a-La2Si2O7, reaction La-O + H2S → La-SH + H-O of one molecule with one La-O bond, single site chosen for a low-energy TS and product: bond length 2.64 Å, La under attack bound to 9 O, departing O bound to 3 La with angles of 95° and 138° to that bond by transition-state theory on r2SCAN+rVV10 (remark: not checked against measurements; a learned potential made the glass; other bonds change too; may be several orders of magnitude too high; the search is unsure in glasses with a metal; the attacked bond doesn't fully break; no tunnelling or back reaction) => log10 of the rate constant in s⁻¹ (once the molecule is beside the bond, 25 °C) 9.9, log10 of the rate per bond in s⁻¹ (in equilibrium with the gas at 1 bar, 25 °C) 9.9
O out-diffusion at the stepped Rh(211) surface, adsorbate density 9.9 O nm⁻² (7/cell), subsurface-to-surface path of the weakest-bound atom between its lowest-energy sites, initial depth up to 2.15 Å, remaining adsorbates on the surface by BEEF-vdW + harmonic transition-state theory on rescaled rev-vdW-DF2 geometries and vibrations (remark: not checked against measurements; metastable, as a structure with another adatom moved lies lower; rough, as the saddle is mainly a motion of other atoms; the saddle leads to a state with another adatom moved; almost no barrier, so only a formal rate) => log10 of the rate constant in s⁻¹ (200 °C) 13.0, log10 of the rate constant in s⁻¹ (300 °C) 13.0, log10 of the rate constant in s⁻¹ (400 °C) 13.1